Compound & Symmetry & Theory & Result & experiment \\
\hline
Hf3Au3NaO8 & R-3m, No. 166 & r2SCAN & density 9.39 g/cm3; signed distance to the hull of all other phases (positive above) 160 meV per atom; atomisation energy per atom 5.90 eV per atom & - \\
Co2RbF7 & P4/mbm, No. 127 & r2SCAN & density 3.91 g/cm3; signed distance to the hull of all other phases (positive above) 30 meV per atom; atomisation energy per atom 3.99 eV per atom & - \\
WC & Pm-3m, No. 221 & r2SCAN & density 13.13 g/cm3; atomisation energy per atom 7.10 eV per atom; Fermi-level density of states 0.62 per eV per atom & WC (hexagonal, P-6m2): cohesive energy = 8.31 eV per atom (atomization energy from thermochemical data at 298 K); WC (α, hexagonal, P-6m2): density = 15.7 g/cm³ (293 K) \\
Be2U3 & P6/mmm, No. 191 & r2SCAN & density 15.89 g/cm3; signed distance to the hull of all other phases (positive above) 202 meV per atom; atomisation energy per atom 4.65 eV per atom; Fermi-level density of states 1.13 per eV per atom & - \\
U2BC & Cmcm, No. 63 & PBE & density 14.38 g/cm3; signed distance to the hull of all other phases (positive above) 120 meV per atom; atomisation energy per atom 6.89 eV per atom; Fermi-level density of states 1.60 per eV per atom & - \\
CrNiAgF6 & R3, No. 146 & PBE & density 4.61 g/cm3; signed distance to the hull of all other phases (positive above) 26 meV per atom; atomisation energy per atom 3.98 eV per atom & - \\
perovskite ZrBaS3 & - & r2SCAN & density 4.29 g/cm3; signed distance to the hull of all other phases (positive above) -26 meV per atom; atomisation energy per atom 5.46 eV per atom & - \\
Ni4Ti3 & R-3, No. 148 & PBE & density 6.80 g/cm3; signed distance to the hull of all other phases (positive above) 10 meV per atom; atomisation energy per atom 5.40 eV per atom; Fermi-level density of states 0.73 per eV per atom & - \\